First-principles data

formula	case	functional	remark	removal energy (at the easiest site found, with any ligands taken from the surface) [eV]
AlN(0001) after 2.0 HCl per nm² adsorb on a surface having three Al–NH2 and one Al–NH3 per four top-layer Al atoms	removal of one surface atom as NH3(g), surface area of 1.00 nm² per cell	rev-vdW-DF2//r²SCAN+rVV10	not checked against measurements; a rebuilt layer, which a real surface needn't reach; an upper bound; the polar slab has an unscreened field	0.69
SrTiO3(001) (tetragonal, TiO2-terminated), starting from the bare surface, with 7.4 O per square nanometre exchanged for 2 Cl apiece	removal of one surface atom as TiCl4(g), surface area of 1.21 nm² per cell	rev-vdW-DF2//r²SCAN+rVV10	not checked against measurements; a rebuilt layer, which a real surface needn't reach; an upper bound	1.58
clean W(100) surface after uptake of 30.0 F atoms/nm²	removal of one surface atom as WF6(g), surface area of 0.80 nm² per cell	RPBE//r²SCAN+rVV10	not checked against measurements; a rebuilt layer, which a real surface needn't reach; an upper bound; r2SCAN+rVV10's magnetism here may be an artefact	-0.57
initially bare 4H-SiC(11-20) after adsorption of 11.2 Cl per nm²	removal of one surface atom as CCl4(g), surface area of 1.07 nm² per cell	rev-vdW-DF2//r²SCAN+rVV10	not checked against measurements; a rebuilt layer, which a real surface needn't reach; an upper bound	7.81
clean Nb(110) surface after uptake of 9.8 S atoms/nm²	removal of one surface atom as Nb(g), surface area of 0.92 nm² per cell	r²SCAN+rVV10	not checked against measurements; a rebuilt layer, which a real surface needn't reach; an upper bound	7.12
initially bare Si(100), with buckled dimers (p(2×2)), after adsorbing 13.5 F per nm²	removal of one surface atom as SiF3(g), 1.18 nm² cell	r²SCAN+rVV10	not checked against measurements; a rebuilt layer, which a real surface needn't reach; an upper bound	2.86
Ge(111):Cl (1 ML Cl on the top Ge atoms) after adsorption of 1.6 O per nm²	removal of one surface atom as GeO(g), surface area of 1.25 nm² per cell	RPBE//r²SCAN+rVV10	not checked against measurements; a rebuilt layer, which a real surface needn't reach; an upper bound	1.39
Si0.5Ge0.5(100)-(2×1), with one H on each dimer atom, after adsorbing 19.6 O per nm²	removal of one surface atom as GeO(g), 1.23 nm² cell	r²SCAN+rVV10	not checked against measurements; a rebuilt layer, which a real surface needn't reach; an upper bound; one random arrangement of the alloy	4.91
F-adsorbed cubic TaN(100) (θ = 7.8 F/nm², initially adsorbate-free surface)	removal of one surface atom as TaF5(g), surface area of 0.77 nm² per cell	RPBE//r²SCAN+rVV10	not checked against measurements; an upper bound; r2SCAN+rVV10's magnetism here may be an artefact; the starting surface has a lower form	2.21
F-covered (11.5 per nm²) rearranged C54-TiSi2(001), starting from the bare surface	removal of one surface atom as Ti(g), surface area of 1.57 nm² per cell	rev-vdW-DF2//r²SCAN+rVV10	not checked against measurements; a rebuilt layer, which a real surface needn't reach; an upper bound	7.44
surface formed by adsorbing HCl on bare Cu2O(111) at an areal density of 4.8 nm⁻²	removal of one surface atom as CuCl(g), surface area of 1.24 nm² per cell	rev-vdW-DF2//r²SCAN+rVV10	not checked against measurements; a rebuilt layer, which a real surface needn't reach; an upper bound	2.73
initially bare GaN(10-10) after substitution of 1.0 N per nm², each by 3 Br	removal of one surface atom as GaBr3(g), surface area of 0.99 nm² per cell	rev-vdW-DF2//r²SCAN+rVV10	not checked against measurements; an upper bound	4.73
diamond(111), with one H on each top C atom, after adsorbing 2.3 H per nm²	removal of one surface atom as CH4(g), surface area of 0.88 nm² per cell	RPBE//r²SCAN+rVV10	not checked against measurements; a rebuilt layer, which a real surface needn't reach; an upper bound	2.30
initially clean monoclinic WO3(001) with 1.8 HCl per nm² adsorbed	removal of one surface atom as H2O(g), surface area of 1.08 nm² per cell	rev-vdW-DF2//r²SCAN+rVV10	not checked against measurements; an upper bound	1.23
initially bare Rh(111), after adsorbing 4.0 O per nm²	removal of one surface atom as RhO2(g), 0.75 nm² cell	r²SCAN+rVV10	not checked against measurements; an upper bound; its electronic state is in doubt; r2SCAN+rVV10's magnetism here may be an artefact	7.89
surface-hydroxylated m-ZrO2(001) having 7.5 bridging hydroxyls (OH) per nm² and then taking up 0.9 HCl/nm²	removal of one surface atom as H2O(g), surface area of 1.07 nm² per cell	rev-vdW-DF2//r²SCAN+rVV10	not checked against measurements; an upper bound	1.61